r2SCAN predicts that Ag diffusion along the Σ17 (410)[001] symmetric tilt grain boundary in fcc Cu (remark: this method missed its lab check; may depend on the cell's width) has a migration barrier of the Ag interstitial or interstitialcy (along [001]) of 1.06 eV and a migration barrier of the Ag interstitial or interstitialcy (along [1-40]) of 2.00 eV.